the Pd–W pair (neutral atoms, isolated) (lowest electronic state found, head-on collision, by centre-of-mass energy) was studied in scalar-relativistic r2SCAN (remark: not checked against measurements; lacks spin-orbit coupling, which matters here), where its distance of closest approach (at 1 eV) equals 1.846 Å, its distance of closest approach (at 3 eV) equals 1.766 Å, its distance of closest approach (at 10 eV) equals 1.612 Å, its distance of closest approach (at 30 eV) equals 1.415 Å and its distance of closest approach (at 100 eV) equals 1.175 Å.